Within r2SCAN, an O atom (bonded to 3 In; 2.80 Å from the defect) at an O vacancy holding one H (charge -1; as H on metal; the missing O was bonded to 4 In; nearest metals In at 2.0 Å, In at 2.4 Å, Zn at 2.6 Å, In at 2.8 Å and In at 2.8 Å) in amorphous indium gallium zinc oxide with an atomic ratio of In:Ga:Zn = 10:1:1 (remark: such values missed their lab check; a learned potential made the glass; it may ionize in a larger cell; metals trap two of the electrons, and in HSE06 such forms are almost never as stable as charge +1; includes a lasting rearrangement of the glass) is found to have an oxygen-17 quadrupolar coupling C_Q of 3.72 MHz and a quadrupole asymmetry parameter η of 0.35. An O atom (bonded to 2 In and 2 Zn; 3.80 Å from the defect) at interstitial H (charge +1; as a hydroxyl; nearest metals Zn at 2.4 Å, Zn at 2.4 Å, In at 2.5 Å, In at 2.6 Å and In at 2.7 Å) in amorphous indium gallium zinc oxide with an atomic ratio of In:Ga:Zn = 2:1:3 was studied in HSE06 on r²SCAN geometries (remark: such values missed their lab check; a learned potential made the glass), where its oxygen-17 quadrupolar coupling C_Q equals 2.11 MHz. An O atom (bonded to 2 In and 1 Zn; to 2 In and 2 Zn without the defect; 2.23 Å from the defect) at an O vacancy holding two H (charge +2; as one H on metal and a hydroxyl; the missing O was bonded to 1 In and 2 Zn; nearest metals Zn at 1.9 Å, Zn at 2.0 Å, In at 2.2 Å, Zn at 2.7 Å and Zn at 3.1 Å) in amorphous indium gallium zinc oxide with an atomic ratio of In:Ga:Zn = 5:1:6 was studied in LAK on r²SCAN geometries (remark: such values missed their lab check; a learned potential made the glass; the sign means little, as η is near 1), where its oxygen-17 quadrupolar coupling C_Q equals -3.96 MHz. Within r2SCAN, an O atom (neighbours In at 2.12 Å (which has 6 O), In at 2.15 Å (3 O), In at 2.19 Å (6 O); 3.67 Å from the defect) at an O vacancy (charge 0; the missing O was bonded to 4 In; nearest metals In at 1.8 Å, In at 2.1 Å, In at 2.3 Å, In at 2.7 Å and Ga at 3.7 Å) in amorphous In-Ga-O with In:Ga = 2:1 (remark: such values missed their lab check; a learned potential made the glass; the sign means little, as η is near 1) is found to have an oxygen-17 quadrupolar coupling C_Q of -3.21 MHz and a quadrupole asymmetry parameter η of 0.99. Within r2SCAN, an O atom (bonded to 4 In; 3.54 Å from the defect) at interstitial H (charge -1; as a hydroxyl; nearest metals Zn at 2.4 Å, Zn at 2.5 Å, Zn at 2.6 Å, Zn at 2.8 Å and In at 3.3 Å) in amorphous In-Zn-O with In:Zn = 1:1 (remark: such values missed their lab check; a learned potential made the glass; it may ionize in a larger cell; metals trap two of the electrons, and in HSE06 such forms are almost never as stable as charge +1) is found to have an oxygen-17 quadrupolar coupling C_Q of 2.67 MHz and a quadrupole asymmetry parameter η of 0.86. An O atom (bonded to 2 Ga and 1 Zn; 3.23 Å from the defect) at interstitial H (charge -1; as H on metal; nearest metals Ga at 1.5 Å, Ga at 2.7 Å, Ga at 2.8 Å, Ga at 3.2 Å and Zn at 3.4 Å) in amorphous Ga-Zn-O with Ga:Zn = 5:1 was studied in r2SCAN (remark: such values missed their lab check; a learned potential made the glass; usually not the lowest form at this charge), where its oxygen-17 quadrupolar coupling C_Q equals 5.85 MHz and its quadrupole asymmetry parameter η equals 0.39. An O atom (bonded to 3 In; to 4 In without the defect; 1.56 Å from the defect) at interstitial H (charge -1; as a hydroxyl; nearest metals In at 2.5 Å, In at 2.5 Å, In at 2.6 Å, In at 2.8 Å and In at 3.2 Å) in amorphous In-Ga-O with In:Ga = 3:1 was studied in LAK on r²SCAN geometries (remark: such values missed their lab check; a learned potential made the glass; metals trap two of the electrons, and in HSE06 such forms are almost never as stable as charge +1; includes a lasting rearrangement of the glass; the sign means little, as η is near 1), where its oxygen-17 quadrupolar coupling C_Q equals -1.95 MHz. Within r2SCAN, an O atom (bonded to 3 Ga; 3.48 Å from the defect) at an O vacancy with two H 3.4 and 5.8 Å away (charge +2; as one H on metal and a hydroxyl; the missing O was bonded to 2 Ga and 1 Zn; the metals nearest to the vacant site are Ga at 1.7 Å, Ga at 2.0 Å, Zn at 2.2 Å, Ga at 3.3 Å and Zn at 3.4 Å) in amorphous Ga-Zn oxide (Ga:Zn = 2:1) (remark: such values missed their lab check; a learned potential made the glass; includes a lasting rearrangement of the glass) is found to have an oxygen-17 quadrupolar coupling C_Q of 4.99 MHz and a quadrupole asymmetry parameter η of 0.49. Within r2SCAN, an O atom (bonded to 1 In, 1 Ga and 1 Zn; 3.75 Å from the defect) at interstitial H (charge -1; as a hydroxyl; nearest metals Zn at 2.2 Å, Ga at 2.2 Å, In at 2.7 Å, Zn at 2.8 Å and Ga at 3.1 Å) in amorphous indium gallium zinc oxide with an atomic ratio of In:Ga:Zn = 1:2:1 (remark: such values missed their lab check; a learned potential made the glass; metals trap two of the electrons, and in HSE06 such forms are almost never as stable as charge +1) is found to have an oxygen-17 quadrupolar coupling C_Q of 4.02 MHz and a quadrupole asymmetry parameter η of 0.60. Within r2SCAN, an O atom (bonded to 1 In and 2 Ga; 2.80 Å from the defect) at an O vacancy with one H 4.3 Å away (charge -1; as H on metal; the missing O was bonded to 1 In and 2 Ga; the metals nearest to the vacant site are Ga at 1.6 Å, Ga at 1.7 Å, In at 1.8 Å, Ga at 2.7 Å and Ga at 4.2 Å) in amorphous In-Ga-O with In:Ga = 1:1 (remark: such values missed their lab check; a learned potential made the glass; metals trap two of the electrons, and in HSE06 such forms are almost never as stable as charge +1) is found to have an oxygen-17 quadrupolar coupling C_Q of 4.97 MHz and a quadrupole asymmetry parameter η of 0.78. An O atom (bonded to 2 In and 2 Zn; 2.94 Å from the defect) at an O vacancy (charge 0; the missing O was bonded to 3 In and 1 Zn; nearest metals In at 1.7 Å, In at 2.2 Å, Zn at 2.3 Å, In at 2.7 Å and Zn at 3.4 Å) in amorphous In-Zn-O with In:Zn = 2:1 was studied in r2SCAN (remark: such values missed their lab check; a learned potential made the glass; it may ionize in a larger cell), where its oxygen-17 quadrupolar coupling C_Q equals 3.10 MHz and its quadrupole asymmetry parameter η equals 0.81. An O atom (bonded to 2 In and 1 Ga; 1.59 Å from the defect) at interstitial H (charge +1; as a hydroxyl; nearest metals Ga at 2.4 Å, Ga at 2.5 Å, In at 2.6 Å, Ga at 2.9 Å and In at 3.3 Å) in amorphous In-Ga-O with In:Ga = 1:2 was studied in HSE06 on r²SCAN geometries (remark: such values missed their lab check; a learned potential made the glass; includes a lasting rearrangement of the glass), where its oxygen-17 quadrupolar coupling C_Q equals -3.89 MHz. An O atom (bonded to 2 In and 1 Ga; 3.12 Å from the defect) at interstitial H (charge -1; as a hydroxyl; nearest metals Zn at 2.4 Å, In at 2.7 Å, In at 3.1 Å, Ga at 3.1 Å and Ga at 3.2 Å) in amorphous indium gallium zinc oxide with an atomic ratio of In:Ga:Zn = 4:1:1 was studied in LAK on r²SCAN geometries (remark: such values missed their lab check; a learned potential made the glass; it may ionize in a larger cell; metals trap two of the electrons, and in HSE06 such forms are almost never as stable as charge +1; includes a lasting rearrangement of the glass), where its oxygen-17 quadrupolar coupling C_Q equals 5.63 MHz. Within HSE06 on r²SCAN geometries, an O atom (bonded to 4 In at 2.12 to 2.24 Å) in amorphous In2O3 (a-In2O3) (defect-free, quenched sample 6) (remark: such values missed their lab check; a learned potential made the glass; the sign means little, as η is near 1) is found to have an oxygen-17 quadrupolar coupling C_Q of 2.45 MHz. Within LAK on r²SCAN geometries, an O atom (bonded to 1 Ga and 2 Zn; 2.79 Å from the defect) at an O vacancy (charge +2; the missing O was bonded to 1 Ga and 3 Zn; nearest metals Zn at 2.3 Å, Zn at 2.4 Å, Zn at 2.5 Å, Ga at 3.1 Å and Zn at 3.4 Å) in amorphous Ga-Zn-O with Ga:Zn = 1:5 (remark: such values missed their lab check; a learned potential made the glass; includes a lasting rearrangement of the glass) is found to have an oxygen-17 quadrupolar coupling C_Q of 5.48 MHz. An O atom (neighbours Zn at 1.93 Å (which has 4 O), Zn at 1.94 Å (4 O), Zn at 1.96 Å (4 O), Zn at 2.05 Å (5 O); 2.56 Å from the defect) at an O vacancy (charge 0; the missing O was bonded to 1 Ga and 3 Zn; nearest metals Ga at 1.4 Å, Zn at 1.6 Å, Zn at 2.2 Å, Zn at 2.3 Å and Zn at 3.2 Å) in amorphous Ga-Zn-O with Ga:Zn = 1:2 was studied in HSE06 on r²SCAN geometries (remark: such values missed their lab check; a learned potential made the glass), where its oxygen-17 quadrupolar coupling C_Q equals -1.52 MHz and its quadrupole asymmetry parameter η equals 0.61. Within HSE06 on r²SCAN geometries, an O atom (bonded to 1 Ga and 2 Zn at 1.80 to 1.92 Å) in amorphous indium gallium zinc oxide with an atomic ratio of In:Ga:Zn = 1:3:6 (defect-free, quenched sample 6) (remark: such values missed their lab check; a learned potential made the glass) is found to have an oxygen-17 quadrupolar coupling C_Q of 5.34 MHz. Within LAK on r²SCAN geometries, an O atom (bonded to 1 In and 3 Zn; 3.34 Å from the defect) at an O vacancy holding one H (charge -1; as H on metal; the missing O was bonded to 1 Ga and 3 Zn; nearest metals Zn at 1.7 Å, Ga at 2.1 Å, Zn at 2.5 Å, Zn at 2.8 Å and In at 2.8 Å) in amorphous In-Ga-Zn oxide (In:Ga:Zn = 2:1:2) (remark: such values missed their lab check; a learned potential made the glass; it may ionize in a larger cell; metals trap two of the electrons, and in HSE06 such forms are almost never as stable as charge +1) is found to have an oxygen-17 quadrupolar coupling C_Q of -2.54 MHz. An O atom (bonded to 3 In; 3.79 Å from the defect) at an O vacancy (charge 0; the missing O was bonded to 3 In and 1 Ga; nearest metals Ga at 1.6 Å, In at 2.0 Å, In at 2.6 Å, In at 2.6 Å and In at 3.6 Å) in amorphous indium gallium zinc oxide with an atomic ratio of In:Ga:Zn = 3:2:1 was studied in HSE06 on r²SCAN geometries (remark: such values missed their lab check; a learned potential made the glass), where its oxygen-17 quadrupolar coupling C_Q equals 5.66 MHz. An O atom (bonded to 1 In and 3 Zn; 3.93 Å from the defect) at an O vacancy (charge +2; the missing O was bonded to 4 In; nearest metals In at 2.0 Å, In at 2.5 Å, In at 2.9 Å, In at 3.0 Å and Zn at 3.2 Å) in amorphous In-Zn-O with In:Zn = 5:1 was studied in r2SCAN (remark: such values missed their lab check; a learned potential made the glass; includes a lasting rearrangement of the glass), where its oxygen-17 quadrupolar coupling C_Q equals 2.31 MHz and its quadrupole asymmetry parameter η equals 0.60. Within HSE06 on r²SCAN geometries, an O atom (bonded to 1 Ga and 2 Zn; 3.44 Å from the defect) at an O vacancy (charge 0; the missing O was bonded to 1 In and 2 Ga; nearest metals Ga at 1.6 Å, In at 1.7 Å, Ga at 2.8 Å, Ga at 3.2 Å and Ga at 3.6 Å) in amorphous indium gallium zinc oxide with an atomic ratio of In:Ga:Zn = 2:3:1 (remark: such values missed their lab check; a learned potential made the glass; includes a lasting rearrangement of the glass) is found to have an oxygen-17 quadrupolar coupling C_Q of 3.98 MHz. Within HSE06 on r²SCAN geometries, an O atom (bonded to 2 In and 1 Ga at 1.81 to 2.11 Å) in amorphous In-Ga-O with In:Ga = 1:5 (defect-free, quenched sample 6) (remark: such values missed their lab check; a learned potential made the glass) is found to have an oxygen-17 quadrupolar coupling C_Q of 5.40 MHz. An O atom (of a hydroxyl; neighbours Zn at 1.96 Å (which has 4 O), Zn at 2.00 Å (5 O), In at 2.29 Å (6 O); H at 1.020 Å; 1.02 Å from the defect) at interstitial H (charge +1; as a hydroxyl; nearest metals Zn at 2.4 Å, Zn at 2.4 Å, Zn at 2.5 Å, In at 2.7 Å and Zn at 2.8 Å) in amorphous In-Ga-Zn oxide (In:Ga:Zn = 1:1:2) was studied in r2SCAN (remark: such values missed their lab check; a learned potential made the glass; includes a lasting rearrangement of the glass), where its oxygen-17 quadrupolar coupling C_Q equals -3.41 MHz and its quadrupole asymmetry parameter η equals 0.72. An O atom (bonded to 3 In and 1 Zn; 3.52 Å from the defect) at interstitial H (charge +1; as a hydroxyl; nearest metals Zn at 2.3 Å, In at 2.5 Å, In at 2.6 Å, In at 2.8 Å and In at 2.9 Å) in amorphous In-Zn-O with In:Zn = 1:2 was studied in r2SCAN (remark: such values missed their lab check; a learned potential made the glass; the sign means little, as η is near 1), where its oxygen-17 quadrupolar coupling C_Q equals 1.88 MHz and its quadrupole asymmetry parameter η equals 0.90.